Calculated properties

With ωB97M-V/SMD//B3LYP-D4, we obtain for the H₃O⁺-promoted hydrolysis of the Si–N bond of the Si3N4 model cluster Si(OH)₃-NH₂ in water (1 M etchant, 3 more waters treated explicitly, associative channel, distinct from the lowest-lying path found) (remark: this method missed its lab check; ωB97M-V's Si-N barriers are far below those from measured etch rates) a Δ‡G at 25 °C (greatest increase from the reactants or any preceding local minimum) of 30.0 kJ mol⁻¹.